Computed values

Hg3Zn5S5Se3 in P3m1, No. 156, +1% biaxial strain in the (0001) plane; r2SCAN meta-GGA; a-axis lattice constant 4.031 angstrom; lattice constant c 26.52 angstrom; density 5.899 g/cm^3; mean nearest-neighbour distance 2.423 angstrom; min. Zn–1NN distance 2.322 angstrom; longest Zn bond length in the first coordination shell 2.470 angstrom